Calculations on monoclinic Ni<sub>7</sub>In<sub>2</sub>GaAs<sub>2</sub> [C2/m] with r2SCAN meta-GGA yield a reflectivity at 450 nm of 52 %, a reflectivity at 550 nm of 61 %, a reflectivity at 633 nm of 65 % and a reflectivity at 650 nm of 66 %. Calculations on monoclinic PdAuSe<sub>4</sub> [P2/m] with r2SCAN meta-GGA yield a reflectivity at 450 nm of 47 %, a reflectivity at 550 nm of 46 %, a reflectivity at 633 nm of 45 % and a reflectivity at 650 nm of 45 %. Calculations on tetragonal TaRuRh<sub>2</sub> [P4/mmm] with r2SCAN meta-GGA yield a reflectivity at 450 nm of 62 %, a reflectivity at 550 nm of 60 %, a reflectivity at 633 nm of 57 % and a reflectivity at 650 nm of 55 %. With r2SCAN meta-GGA, we obtain for tetragonal MgIr<sub>4</sub>Zn<sub>8</sub> [I4/mmm] a reflectivity at 450 nm of 37 %, a reflectivity at 550 nm of 44 %, a reflectivity at 633 nm of 55 % and a reflectivity at 650 nm of 57 %.